Simulation summary

1. wurtzite ZnO with Cd on 8.33% of the cation sites, (0001) film at +2% biaxial strain, one quasi-random Zn44Cd4O48 cell: DFT (PBEsol) (remark: not checked against measurements; the gap is narrow, which makes responses unsure) static k value perpendicular to the c-axis at fixed strain 11.01, low-frequency dielectric constant for E ∥ c, clamped cell 11.89
2. wurtzite GaN with Ca on 16.7% of the cation sites and Zr on 16.7% of the cation sites, (0001) film at 0% biaxial strain, one quasi-random Ga32Ca8Zr8N48 cell: DFT-LDA (remark: not checked against measurements) static k value perpendicular to the c-axis at fixed strain 11.94, low-frequency dielectric constant for E ∥ c, clamped cell 14.66